## stibnite (antimony sulfide), substitutional palladium on the antimony site (PdSb) (3-fold site), substituted fraction x = 1/16
r²SCAN+rVV10 results
lattice constant a: 11.41 Å
lattice constant b: 3.890 Å
cell parameter along the c axis: 10.91 Å
average distance from the impurity site to the 3 nearest atoms: 2.318 Å
volume change per atom: -1.847 %

## LaNiRhSn2 (P4/nmm)
DFT-r2SCAN results
lattice constant a: 4.451 Å
cell parameter along the c axis: 10.53 Å